DFT results

GW (G0W0@r²SCAN) run on barium orthosilicate (I4/mmm, No. 139) finished: calculated Eg^dir = 4.799 eV